Simulation summary

r²SCAN+rVV10 predicts that the (101̄0) surface of Al₃CrLa₃Ge₂ (P6̄2m) (6.2 Å thick film) has a work function of 2.8 eV. DFT-PBEsol predicts that the (100) surface of Tb₂B₂C₃ (Cmmm) (6.6 Å thick film) has a surface energy of 1.8 J/m². DFT-PBEsol gives a neutral W monovacancy (V_W) in Cr₂W (Fd3̄m) (24 atoms/cell) a density of states within about 0.4 eV of the Fermi level of 1.069 states/eV per atom. DFT-HSE06 predicts that Co substituting for Ge in α-PbO2-type GeO2 (Pbcn) (1 in 8) (remark: doubtful: the run may have ended in a false, metastable or unconverged electronic or spin state) has a calculated widest gap near the Fermi level of 1.238 eV, a calculated gap between filled and empty levels of 0.911 eV, a net spin moment of the cell of 3 μB and a largest spin moment on one atom of 2.572 μB. When undoped GeO2 (rutile, P42/mnm) is measured, the band gap is 4.68 eV. rVV10 gives V₂CuF₁₂ (P1̄) a net moment of 0.1 μB per atom. optPBE-vdW predicts that Pt₅LaSb (P1̄) has a density of states within about 0.4 eV of the Fermi level of 0.544 states/eV per atom. DFT-PBEsol predicts that Ir₄Sb₄Te₃S (R3) (remark: doubtful) has a mean electron mass of 0.40 electron masses. DFT-HSE06 predicts that the (100) surface of RuNb₇ (I4/mmm) (11.4 Å thick film) has a calculated band gap of 0.0 eV. HSEsol gives the (112̄0) surface of ZnHgMg₂S₄ (P3m1) (4.0 Å thick film) a calculated smallest direct gap of 3.584 eV. HSEsol gives Al₂Ga₃P₅ (Imm2) a calculated smallest direct gap of 2.313 eV. r²SCAN+rVV10 gives the (0001) surface of Sn₃Au₂ (P6₃/mmc) (13.1 Å thick film) a work function of 4.2 eV. DFT-PBEsol gives Zr4NbC4 (I4/m) a volume of 14 Å³ per atom. DFT-r2SCAN gives N on the C site (N_C) (site 2 of 4) in SnSi₅C₆ (R3) (1/24 substitution) a substitution energy of 0.9 eV. DFT-r2SCAN predicts that Mg substituting for Mo (12-fold site) in Mo3B2 (P4/mbm) (1 in 18) has a lattice constant a of 6.007 Å, a lattice constant c of 3.153 Å, a mean distance from the doped site to its 12 nearest neighbours of 2.634 Å and a change in volume per atom of -0.218 %. DFT-HSE06 predicts that the (001) surface of AlFeGe (P4/nmm) (21.9 Å thick film) has a calculated band gap of 0.0 eV. DFT-PBEsol predicts that the (11-20) surface of V2GaC (R3m) (7.2 Å film) has a calculated band gap of 0.0 eV.